{"formula": "MgO (magnesium monoxide)", "case": "Hf_Mg, +1 charge state with 1 unpaired e⁻", "xc": "r2SCAN", "shortest Hf–O distance around Hf (×2) [Å]": 2.08, "Hf–O stretching force constant for the 2 nearest O neighbors [eV/Å²]": 7.4, "Hf–O distance (3rd to 6th nearest O atoms) [Å]": 2.17, "Hf–O bond-stretching force constant k (3rd–6th closest O atoms) [eV/Å²]": 7.2}